## amorphous SiO2 with 4.1 OH per nm², C atom (in C4H8O; bonded to 2 H and 2 C; C-C 1.52 Å) of reacted butanal (inserted into a surface Si-O bond), coverage 0.69 per nm²
HSE06 ΔSCF on r²SCAN+rVV10 geometries results
remark: its lab check passed, but had no case like this; one small patch, and a learned potential made the glass; the surface is metastable, as it has a lower form; other products may be lower
carbon 1s ionisation energy referred to the adsorbate-free surface's vacuum level after calibration against a single measured line: 290.22 eV

## YZnAl [P6_3/mmc], crystal structure from r2SCAN
GGA-PBEsol results
resistivity–mean free path product for transport along a, constant-λ approximation: 13.8 ×10⁻¹⁶ Ω m²
c-axis ρ₀λ figure of merit in the constant-mean-free-path approximation: 16.0 ×10⁻¹⁶ Ω m²
ratio λ/⟨σ⟩ of mean free path to direction-averaged conductivity (constant λ): 14.5 ×10⁻¹⁶ Ω m²

## gaseous Sn(SH), name: (sulfanyl)tin
CCSD(T)//ωB97X-D3(BJ) results
remark: not checked against measurements
IP_vert: 7.05 eV
adiabatic ionisation potential (AIP): 7.02 eV
vertical EA: 1.03 eV
EA_ad: 1.18 eV
E(neutral) − E(anion) at the anion's equilibrium geometry: 1.24 eV

## amorphous InGaZnO4 surface bearing 6.9 OH groups per nm², reaction O-BCl2* + H2O → O-BCl(OH)* + HCl (co-reactant's ligand exchange; following O-H* + BCl3 → O-BCl2* + HCl; the grafted B is bonded to one O and one OH of the surface), A = 1.16 nm² per surface cell
rev-vdW-DF2//r²SCAN+rVV10 results
remark: not checked against measurements; one patch of a glass that a learned potential made
binding energy before reaction (negative if bound): -0.92 eV
reaction energy ΔE, separated reactants → separated products: -0.02 eV
reaction energy at the most stable site found, from separated reactants to separated products: -0.14 eV

## Si(111) with one H on each top Si atom, etch step (*Si)SiH2(OH) → *Si(OH) + SiH2(g) (SiH2 leaving), surface area of 1.15 nm² per cell
r²SCAN+rVV10 results
remark: this method missed its lab check on desorption; a structure isn't fully relaxed
overall reaction energy to the desorbed products: 3.08 eV

## polar Pca2₁ phase of Hf0.5Zr0.5O2 with 3.12 cat.% Lu and 3.12 cat.% Ta, stress-free, Hf15Zr15LuTaO64 SQS supercell, one configuration
r²SCAN+rVV10 results
remark: not checked against measurements
average high-frequency dielectric constant ε_∞: 4.91

## a shorted capacitor of tetragonal (P4mm) PbTiO3 (001) between V(001) electrodes, 17 cation planes thick, ending in PbO, bcc V strained to fit the film, abrupt single-domain model, at the interface that the polarization points toward
r²SCAN+rVV10 results
remark: not checked against measurements; the electrode is strained by up to 7.9%
interlayer spacing between the last cation layer of the film and the first electrode layer: 2.27 Å
vertical buckling in the electrode's terminating layer at the interface: 0.78 Å
QTAIM charge per unit area on the closer half of the electrode: 2.80 e/nm²
average net Bader charge of the outermost O in the film: -1.25 e
height of the film's outermost O atom relative to its last cation plane: -0.10 Å

## amorphous In-Ga-Zn oxide (In:Ga:Zn = 1:1:4), O atom (bonded to 4 Zn; 3.87 Å from the defect) at interstitial H (charge -1; as H on metal; nearest metals Ga at 1.6 Å, Zn at 2.6 Å, Zn at 2.9 Å, Zn at 3.0 Å and Zn at 3.0 Å)
HSE06 on r²SCAN geometries results
remark: such values missed their lab check; a learned potential made the glass; usually not the lowest form at this charge
¹⁷O QCC (C_Q): 3.99 MHz